- Li2MnAlO4 (space group Pmn2_1, #31): GGA-PBEsol density 3.248 g/cm³, mean distance to the nearest neighbour 1.827 Å, lattice constant a 6.483 Å, lattice constant b 5.378 Å, lattice constant c 4.687 Å, mean distance from the Mn site to its 4 nearest neighbours 1.890 Å
- Li2MgSiTe4 (space group I-4): HSE12 calculated band gap 2.88 eV
- Sn5S3SeTe (space group R3m, #160): HSE calculated band gap 0.35 eV
- Ni2AuIn2 (space group P3m1, #156): r²SCAN elastic constant C33 250.8 GPa, elastic constant C44 34.74 GPa, Poisson's ratio (Hill average) 0.345, longitudinal speed of sound in a polycrystal 4.105 km/s, transverse speed of sound in a polycrystal 1.995 km/s, elastic Debye temperature 260.4 K
- Hg2Mg2S3Te (space group Cm, #8): HSE calculated smallest direct gap 1.115 eV, median energy of the optical transitions 5.797 eV
- MgHf2Ni4Al (space group P-3m1, #164): MACE-MPA-0 (machine-learned potential) energy of formation -0.50 eV per atom
- NiCuAl4 (space group P3m1, #156): r²SCAN lattice constant a 2.775 Å, lattice constant c 12.41 Å, density 4.619 g/cm³, mean distance to the nearest neighbour 2.549 Å
- LuGeSi (space group Cmcm, #63): HSE volume 19.4 Å³ per atom
- Ir3Co (space group I4/mmm, #139), -2% [001] uniaxial strain: HSE density of states within about 0.2 eV of the Fermi level 0.521 states/eV per atom, spin polarisation near the Fermi level -20.92 %, largest spin moment on one atom 2.260 μB
- HgPb4S3Se2 (space group I4/mmm, #139): GGA-PBEsol bulk modulus 48 GPa
- YNiIn (space group C2/m): GGA-PBEsol energy of formation -0.52 eV per atom
- Mg2Sn5S5Se2 (space group R3m): LDA (remark: doubtful: it includes the strain energy of another functional's geometry) energy of formation -0.74 eV per atom
- BeHg2SSe2 (space group Imm2, #44): PET-OMAD-S (machine-learned potential) volume 23.1 Å³ per atom
- Ta2MoPt (space group P4/mmm): GAM energy of formation -0.29 eV per atom
- ZnMgAsO4F (space group C2/c, #15): GGA-PBEsol (remark: doubtful) hole mass (harmonic mean over directions) 2.650 m_e
- Sr3Mg3SeTeS4 (space group C2, #5): GGA-PBEsol hole mass (harmonic mean over directions) 0.564 m_e